B7Bi3As2Sb2 in R3m by PBEsol (remark: doubtful: the gap is so narrow that the bands may be inverted) → hole mass (harmonic mean over directions) 0.189 m_e
ZnO in P3m1, -2.4% [11-20] uniaxial strain by LDA → hole mass (harmonic mean over directions) 0.453 m_e; vs measured: unstrained ZnO (wurtzite, P63mc): hole mass = 0.59 m_e (single value)
ilmenite-type ZnSiO3 in R-3, +2% biaxial (10-10) strain at constant perpendicular cell length by r2SCAN (remark: doubtful) → hole mass (harmonic mean over directions) 2.054 m_e
C12H16CdN2S8 in C2/m, -0.8% equibiaxial strain in (010) by LDA (remark: doubtful) → hole mass (harmonic mean over directions) 2.943 m_e
Cs2NaLaF6 in I4/m, on the lattice of Rb2NaLaF6 by HSE06 (remark: doubtful) → hole mass (harmonic mean over directions) 6.203 m_e
In2ZnSe4 in P-42m by PBEsol+D3(BJ) → hole mass (harmonic mean over directions) 0.263 m_e
COSe in R3m, +3% equibiaxial strain in (10-10) by r2SCAN+D3(BJ) (remark: doubtful) → hole mass (harmonic mean over directions) 2.357 m_e
Sc4AgLi3Se8 in P-3m1 by mBEEF → hole mass (harmonic mean over directions) 0.382 m_e
MgZnAl4Se8 in R3m by r2SCAN (remark: doubtful) → hole mass (harmonic mean over directions) 0.777 m_e
UCdO4 in R-3m, +3% biaxial strain in the (0001) plane by r2SCAN+SOC → hole mass (harmonic mean over directions) 1.858 m_e, energy relative to the unstrained cell 13.56 meV/atom, mean in-plane stress, positive in tension 5.447 GPa
TaLi2O3 in C2/m, ordered C2/m structure by LDA (remark: doubtful: the gap is so narrow that the bands may be inverted) → hole mass (harmonic mean over directions) 1.489 m_e
SrLi2GeSe4 in I-42m, at 0.5 GPa by AM05 → hole mass (harmonic mean over directions) 0.624 m_e
elpasolite YNaCs2Br6 in Fm-3m, +0.8% equibiaxial strain in (001) by PBEsol (remark: doubtful) → hole mass (harmonic mean over directions) 1.340 m_e
Nb2PbO2F8 in P-1 by mTASK → hole mass (harmonic mean over directions) 1.598 m_e
GaVO4 in Pnc2 by r2SCAN (remark: doubtful) → hole mass (harmonic mean over directions) 2.444 m_e
Ba3WO6 in Fm-3m by mBJ (remark: doubtful) → hole mass (harmonic mean over directions) 3.175 m_e
Ba3NiNb2O9 in P-3m1, -1.5% uniaxial strain along [11-20] by PBEsol (remark: doubtful) → hole mass (harmonic mean over directions) 3.173 m_e
CAl4Br6O in R3m by r2SCAN+D3(BJ) → hole mass (harmonic mean over directions) 1.214 m_e
AgCuBi2O2S2 in P-4m2 by WC → hole mass (harmonic mean over directions) 0.526 m_e
ZnLiNaS2 in P3m1, +1.5% biaxial (0001) strain at constant perpendicular cell length by r2SCAN → hole mass (harmonic mean over directions) 0.793 m_e, energy relative to the unstrained cell 3.198 meV/atom, mean in-plane stress, positive in tension 1.814 GPa
In2Ca2SrAs4 in P1, ordered P1 structure by PBEsol (remark: doubtful: the gap is so narrow that the bands may be inverted) → hole mass (harmonic mean over directions) 0.186 m_e
C4H8N10O8 in P-1, at 2 GPa by r2SCAN+D4 (remark: doubtful) → hole mass (harmonic mean over directions) 4.221 m_e
BaGe7P12 in R-3 by PBEsol → hole mass (harmonic mean over directions) 0.429 m_e, shear modulus (Hill average) 34.17 GPa, Young's modulus (Hill average) 82.10 GPa, elastic constant C11 104.9 GPa, elastic constant C12 21.51 GPa
IrNbSr2O6 in Fm-3m by HSE06 (remark: doubtful) → hole mass (harmonic mean over directions) 1.492 m_e
ZnHgO2 in R-3m by HSE06 (remark: doubtful) → hole mass (harmonic mean over directions) 1.196 m_e
Mg4RbSb3 in P4/mmm by r2SCAN → hole mass (harmonic mean over directions) 0.563 m_e
CH4N2Se in Pmc2_1 by PBEsol+D3(BJ) → hole mass (harmonic mean over directions) 1.150 m_e
Cd4SnSe5 in I-4, on the lattice of Cd4ZnSe5 by SCAN+rVV10 (remark: doubtful) → hole mass (harmonic mean over directions) 4.301 m_e
AlScN2 in Pca2_1 by GLLB-SC → hole mass (harmonic mean over directions) 0.808 m_e
TiHfCd2O6 in R3 by HSE06 (remark: doubtful) → hole mass (harmonic mean over directions) 1.265 m_e
Mg3Cd3Se2Te4 in Cm by r2SCAN → hole mass (harmonic mean over directions) 0.414 m_e
VNbCaO6 in P-1, ordering with P-1 symmetry, 67% of pairs unlike by r2SCAN (remark: doubtful) → hole mass (harmonic mean over directions) 2.918 m_e